{"formula": "the reaction cyclo[CH(SiH2)CHCHCHCH]* → cyclo[CH(SiH)CHCHCHCH]* + H* on Si-terminated Mo5Si3(110)", "xc": "r²SCAN+rVV10//rev-vdW-DF2", "remark": "the same calculation in rev-vdW-DF2 missed its lab check", "activation energy from the adsorbed reactant [eV]": 0.58}
{"formula": "amorphous Ga2O3 (a-Ga2O3)", "case": "Ga atom (bonded to 4 O; 2.66 Å from the defect) at interstitial H (charge -1; as a hydroxyl; nearest metals Ga at 2.4 Å, Ga at 2.5 Å, Ga at 2.7 Å, Ga at 2.7 Å and Ga at 2.8 Å)", "xc": "LAK on r²SCAN geometries", "remark": "such values missed their lab check; a learned potential made the glass; metals trap two of the electrons", "quadrupole interaction constant C_Q of the ⁷¹Ga nucleus [MHz]": -14.6}